Simulation summary

Crystal	Symmetry	System	Method	Remark	Result
Co2BiO6	P-31m	(11-20) surface, 4.9 Å film	DFT-HSE06	-	highest spin magnetic moment among all atomic sites 1.030 μ_B
Ba2Ag3Al4Sn	P-4m2	-	r²SCAN+SOC	-	DOS near EF (about ±0.4 eV) 0.508 states/eV per atom
(001) Pd₈CuSi₂ surface	Immm	t_film = 17.1 Å	PET-MAD-S 1.6 (machine-learned potential)	-	surface formation energy 1.48 J/m^2
Y3Sc5N8	C2/m	neutral Sc vacancy (site 1 of 3), 32-atom cell, from the pure elements	DFT-PBEsol	doubtful	energy of formation 9.83 eV
CrIr2Rh	I-4m2	neutral Cr-on-Ir antisite (site 1 of 2), 32-atom cell	DFT-HSE06	-	DOS near EF (about ±0.4 eV) 0.618 states/eV per atom; spin polarisation in the vicinity of the Fermi level 22.24 %
IrCuAl₂	Cmme	-	DFT (LDA)	-	calculated bandgap 0.00 eV
Hf4SnGe	P4/mcc	neutral H interstitial, 24-atom cell, from the pure elements	PET-MAD-S 1.6 (machine-learned potential)	-	energy of formation -0.59 eV
(110) Hf₃Zr₂CN₄ surface	I4/mmm	t_film = 6.8 Å	DFT-PBEsol	-	average distance from each atom to its closest neighbor 2.200 Å; separation of the film's two opposite outermost atomic planes 4.701 Å; minimum atomic pair distance r_min 2.114 Å
(110) InGaAlSb₃ surface	Amm2	t_film = 8.2 Å	DFT-PBEsol	doubtful: the cells may differ in a second way, such as a distortion that only some of them made, so their differences needn't come from the stated change	DOS near EF (about ±0.2 eV) 0.322 states/eV per atom
Ti6Co2NiPd3	Cmmm	-	DFT-r2SCAN	doubtful: the cell and its end members may not have kept one structure	formation energy referenced to the P4/mmm phases of Ti₂CoPd and Ti₂NiPd 1.201 meV/atom
(110) Pd₂AgSn surface	Fm3̄m	t_film = 4.5 Å	DFT-r2SCAN	-	average distance from each atom to its closest neighbor 2.739 Å; separation of the film's two opposite outermost atomic planes 2.884 Å; minimum atomic pair distance r_min 2.725 Å
Tl₄ZrTe₄	C2/m	-	MACE-MPA-0 (machine-learned potential)	doubtful: it relaxed to a cell whose proportions differ from the given one's by over 8%	lowest ω_opt(Γ) (< 0 if imaginary) 20.55 cm⁻¹
Ta2Rh2In	I4/mmm	(101) surface, 9.3 Å film	TM	doubtful: it includes the strain energy of another functional's geometry	surface formation energy 2.79 J/m^2
(100) Hf₂Au₃ surface	P4/nmm	t_film = 8.8 Å	DFT-r2SCAN	-	surface formation energy 2.04 J/m^2
Ni₃Cu₃Sn₂	Pmmm	-	DFT-r2SCAN	-	a 3.807 Å; unit cell dimension b 3.815 Å; c 7.262 Å
(100) ordered InAs₀.₈Sb₀.₂ surface	Imm2	t_film = 8.7 Å	DFT-HSE06	-	calculated bandgap 1.40 eV
(100) LaRhGa surface	P4/nmm	t_film = 6.4 Å	HSE12s	doubtful: it includes the strain energy of another functional's geometry	surface formation energy 1.06 J/m^2
Cs₂Rh₂SeS₃	Cm	-	DFT-PBEsol	-	Voigt–Reuss–Hill shear modulus 36.25 GPa; Hill Young's modulus EH 92.19 GPa; frequency of the highest optical mode at Γ in the computed cell 324.2 cm⁻¹; formation energy referenced to the R3̄m phases of CsRhSe₂ and CsRhS₂ 7.117 meV/atom; Voigt-Reuss-Hill Poisson ratio ν_VRH 0.272; polycrystalline longitudinal sound velocity 4.380 km s⁻¹
HgZn₃S₃Se	R3m	-	DFT-PBEsol	-	calculated lowest direct bandgap 0.711 eV
CaV2Ga4	I4/mmm	(101) surface, 4.0 Å film	r²SCAN+SOC	doubtful: it includes the strain energy of another functional's geometry	surface formation energy 1.47 J/m^2
YB₆ (yttrium hexaboride)	Pm3̄m	chlorine-for-boron substitution (ClB), site fraction 1/24	DFT-PBEsol	-	DOS near EF (about ±0.4 eV) 0.141 states/eV per atom
LaY₃Te₄	Cmmm	neutral yttrium vacancy defect (VY) (site 1 of 2), 48-atom simulation cell, with respect to the elemental phases	DFT-HSE06	doubtful: it includes the strain energy of another functional's geometry	energy of formation 0.52 eV
LaPtBi (lanthanum platinum bismuthide)	P6₃mc	-	MACE-MPA-0 (machine-learned potential)	-	bulk modulus B 63 GPa
Al₂MoW₄	R3̄m	-	EAM (force field)	-	second-order elastic constant C44 76.54 GPa; frequency of the highest optical mode at Γ in the computed cell 287.0 cm⁻¹; formation energy referenced to the R3̄m phases of Al₂W₅ and Al₂Mo₅ -37.68 meV/atom; Voigt-Reuss-Hill Poisson ratio ν_VRH 0.314; polycrystalline longitudinal sound velocity 5.008 km s⁻¹; vt (polycrystal) 2.608 km s⁻¹
(001) FePd₂Ni₆ surface	C2/m	t_film = 10.8 Å	HISS	doubtful: the run may have ended in a false, metastable or unconverged electronic or spin state	workfunction 4.21 eV
(112̄0) SrMgIrO₆ surface	P312	t_film = 5.2 Å	DFT-HSE06	doubtful: it includes the strain energy of another functional's geometry	surface formation energy 0.57 J/m^2
lautite (CuAsS)	Pnma	lead-for-arsenic substitution (PbAs), site fraction 1/16	DFT-r2SCAN	-	substitutional energy 0.09 eV
(112̄0) Co₃Ag surface	P6̄m2	t_film = 7.7 Å	EAM (force field)	-	surface formation energy 1.59 J/m^2
(001) K₂Ag₂GeSe₄ surface	Fddd	t_film = 10.7 Å	DFT (LDA)	doubtful: it includes the strain energy of another functional's geometry	surface formation energy 0.26 J/m^2
(100) RuCo₂Ni₂ surface	C2/m	t_film = 7.2 Å	DFT-PBEsol	-	workfunction 4.99 eV
FrVN₂	Fd3̄m	niobium-for-vanadium substitution (Nb_V), site fraction 1/8	DFT-PBEsol	-	calculated maximum gap around the Fermi energy 0.637 eV; calculated highest occupied to lowest unoccupied eigenvalue gap 0.637 eV
(010) InAl₄As₃Sb₂ surface	Cm	t_film = 6.3 Å	rVV10	-	CBM depth below vacuum 4.88 eV